{"formula": "Ti at the Rh Σ3 (112)[1-10] symmetric tilt GB (fcc)", "case": "Γ = 1/0.71 atoms/nm²", "xc": "DFT-r2SCAN", "remark": "this method missed its lab check", "segregation energy from a substitutional site in bulk Rh (negative if bound) (most stable site) [eV]": 0.06}